Simulation summary

crystal	symmetry	case	functional	remark	result
exchange reaction MoF₅(g) + Al(N(CH₃)₂)3(g) → Mo(N(CH₃)₂)F₄(g) + Al(N(CH₃)₂)2F(g)	-	-	PBE0-D3(BJ)//ωB97X-D3(BJ)	not checked against measurements	enthalpy change of the reaction at 298 K -156.8 kJ/mol
reaction Rh(C2H4)2(acac)* → Rh(CH3C(O)CHC(CH2)O)(C2H4)2* + H* on Rh(211) precovered with 7.3 CO per nm²	-	1.78 nm² cell, acac: acetylacetonate	optB88-vdW//rev-vdW-DF2	the same calculation in rev-vdW-DF2 missed its lab check on clean surfaces' barriers; it binds differently on the clean surface	coverage-induced shift of the transition-state energy from its clean-surface value, both relative to the gas phase 1.31 eV
clean W(110)	-	surface W atom (bonded to H and 10 W; level with the adsorbate-free surface's top heavy atom) beside intact adsorbed ZrCp(NMe2)3, coverage 0.88 × 10¹⁴ cm⁻²	RPBE ΔSCF on r2SCAN+rVV10 geometries	its lab check passed, but had no case like this; partly dissociated, with a bond stretched by over 18%	W 4f7/2 BE (vs. EF, one-point calibration to experiment) 31.15 eV; tungsten 4f7/2 core-electron binding energy shift (ΔCEBE) from the same level in the substrate -0.24 eV
bond cleavage in adsorbed CH₂CHCCH yielding CHCHCCH* + H* on the Mo/Si termination of tetragonal MoSi₂(110)	-	-	harmonic transition-state theory on r2SCAN+rVV10//rev-vdW-DF2	the same calculation in rev-vdW-DF2 missed its lab check on barriers	log10(kf/s⁻¹) at 200 °C 7.7; log10(kf/s⁻¹) at 300 °C 8.7; log10(kf/s⁻¹) at 400 °C 9.5; log10 of the site-normalized backward rate constant in s⁻¹ at unit coverages, 300 °C 8.3; common logarithm of the reaction probability per molecule striking the surface from the gas at 300 °C 0.0
BN	F-43m	Co migration by the interstitial mechanism, path: the lowest for long-range travel, charge +1	PBEsol	a rival form or path lies close; not checked against measurements	ΔVm (> 0 if the migration barrier rises under compression) 1.2 Å^3; biaxial strain sensitivity of the activation energy for migration, (001) plane, tension positive, signed minimum over orientations -64 meV/%; maximum ∂Em/∂ε_biax over orientations, (001) plane, tensile strain positive -7 meV/%; lower limit over orientations of the slope of hopping barrier versus tensile strain, uniaxial loading along [110] -151 meV/%; maximum strain derivative of the migration barrier over orientations, uniaxial stress along [110] (tensile strain positive) 143 meV/%
Al3 Nb1	I4/mmm, no. 139	N bound to the Al vacancy, lowest-energy Al site, N coordinated by 3 Al and 2 Nb	r2SCAN+rVV10 on rescaled r2SCAN geometries	not checked against measurements	binding energy of interstitial nitrogen to the vacancy excluding ZPE (positive for attraction) 1.37 eV; trapping energy of interstitial nitrogen at the vacancy (positive if trapping is favourable, including r2SCAN zero-point energy) 1.36 eV
MoS₂ monolayer after addition of F at an areal density of 2.9 per square nanometre	-	recoil ejection of MoF3S from the surface, surface-normal impulse toward the vacuum on all of MoF₃S, linked to the slab by 1 Mo–S bond, its Mo located 1.57 Å below the uppermost atom, 1.40 nm² cell at 0 K	r2SCAN molecular dynamics	not checked against measurements	outward translational energy of desorbed MoF₃S (estimated, 2.295 eV recoil) 0.09 eV; outward translational energy of desorbed MoF₃S (estimated, 2.387 eV recoil) 0.23 eV; outward translational energy of desorbed MoF₃S (estimated, 3.127 eV recoil) 0.92 eV
CH₃CH₂CH₃(ads) → CH₃CH₂CH₂(ads) + H(ads) on clean Si-terminated ZrSi₂(021), axes c < a < b	-	-	RPBE//rev-vdW-DF2	the barrier may be too low, as DFT didn't follow the whole path	transition-state level on the energy profile, with the gas-phase reactant as zero 1.76 eV